First-principles data

| formula | symmetry | experiment | theory | formation enthalpy [eV atom⁻¹] |
|---|---|---|---|---|
| La$_{5}$Cu$_{4}$P$_{4}$O$_{4}$Cl$_{2}$ | I4/mmm, No. 139 | - | DFT-r2SCAN | -2.2 |
| K$_{2}$PbZrS$_{4}$ | P2/m, No. 10 | - | r2SCAN+rVV10 | -1.5 |
| Ti$_{2}$CoNiPt$_{2}$Al$_{2}$ | P$\bar{4}$m2, No. 115 | - | DFT-r2SCAN | -0.9 |
| fluorite-type BaF$_{2}$ | - | formation enthalpy = -1207.1 kJ/mol (298 K) | DFT-r2SCAN | -4.2 |
| Ni(N2H5)2(SO4)2 | P-1 | - | r2SCAN+U+rVV10 | -0.9 |
| TcRh$_{6}$Sn | P4/mmm, No. 123 | - | DFT-r2SCAN | -0.2 |
| Cs$_{2}$KTiF$_{6}$ | Immm, No. 71 | - | r2SCAN+U | -3.4 |
| ZrNb4Ir5 | P4/mmm | - | DFT-r2SCAN | -0.6 |
| Ag$_{2}$OF$_{3}$ | P$\bar{1}$, No. 2 | - | r2SCAN+rVV10 | -1.0 |
| TlAgMnCl$_{5}$ | P$\bar{1}$, No. 2 | - | r2SCAN+U+rVV10 | -1.1 |
| LaPaV$_{2}$O$_{8}$ | I$\bar{4}$, No. 82 | - | DFT-r2SCAN | -3.2 |
| KYHgCl$_{6}$ | P$\bar{3}$1c, No. 163 | - | r2SCAN+rVV10 | -2.0 |
| CaIrPdGe$_{2}$ | I$\bar{4}$m2, No. 119 | - | DFT-r2SCAN | -0.7 |
| C$_{12}$H$_{12}$CdN$_{12}$ | P$\bar{1}$, No. 2 | - | r2SCAN+rVV10 | 0.0 |
| NiPd$_{2}$Cu | R$\bar{3}$m, No. 166 | - | DFT-r2SCAN | 0.0 |
| BaSr$_{3}$Zn | Pm$\bar{3}$m, No. 221 | - | DFT-r2SCAN | 0.0 |